Al2PAs (R3m) (uniaxial ε_[0001] = +1%, ε_⊥ = 0) was studied in DFT (PBEsol) (remark: without LO-TO splitting), where its ω_max(Γ) equals 409 1/cm.

TiWAl2Ni2 (Imm2) was studied in EAM (force field) (remark: without LO-TO splitting), where its ω_max(Γ) equals 459 1/cm.

CdZn3S3Se (R3m) was studied in DFT (PBEsol) (remark: without LO-TO splitting), where its ω_max(Γ) equals 307 1/cm.

Within vdW-DF2, MgZn3Se4 (Cm) (remark: without LO-TO splitting) is found to have an ω_max(Γ) of 294 1/cm.

Pb2SnTiO6 (R3m) ((0001) biaxial strain, ε = -1%) was studied in DFT (PBE) (remark: without LO-TO splitting), where its ω_max(Γ) equals 756 1/cm.

Within DFT (PBE), Na4LiH5 (I4/mmm) (remark: without LO-TO splitting) is found to have an ω_max(Γ) of 1099 1/cm.

Within PET-OMat-S (machine-learned potential), Rb2PtSi2 (P-3m1) (remark: without LO-TO splitting) is found to have an ω_max(Γ) of 650 1/cm.

Within PET-MAD-S 1.6+D3(BJ) (machine-learned potential), Zn2NCl (P3m1) ((0001) biaxial strain, ε = -1%) (remark: without LO-TO splitting) is found to have an ω_max(Γ) of 636 1/cm.

Within MACE-MPA-0 (machine-learned potential), Mg2SnTiO6 (Pmm2) (remark: without LO-TO splitting) is found to have an ω_max(Γ) of 860 1/cm.

TiN (lattice parameters set to InN values) was studied in PET-OMAD-S (machine-learned potential) (remark: without LO-TO splitting), where its ω_max(Γ) equals 271 1/cm.

Within GFN1-xTB (tight binding), GeCSi10 (Cm) (sheared by +2.25% between the [010] and [001] axes) (remark: without LO-TO splitting) is found to have an ω_max(Γ) of 603 1/cm.

Within PET-OMAD-S+D3(BJ) (machine-learned potential), BiVC2 (P63mc) (remark: doubtful: it relaxed to a cell whose proportions differ from the given one's by over 8%; without LO-TO splitting) is found to have an ω_max(Γ) of 759 1/cm.

Pb2SSe (R-3m) (+3% biaxial strain in the (0001) plane) was studied in DFT (PBEsol) (remark: without LO-TO splitting), where its ω_max(Γ) equals 180 1/cm.

Within Stillinger-Weber (force field), an atomically thin sheet of MoS2 (uniaxial strain of +0.5% parallel to the shortest primitive vector) (remark: without LO-TO splitting) is found to have an ω_max(Γ) of 506 1/cm.

Within MACE-MPA-0+D3(BJ) (machine-learned potential), AgCuSe (Cmcm) (remark: without LO-TO splitting) is found to have an ω_max(Γ) of 239 1/cm.

antiperovskite Ni3ZnN (lattice parameters set to Mn3ZnN values) was studied in BLYP (remark: without LO-TO splitting), where its ω_max(Γ) equals 435 1/cm.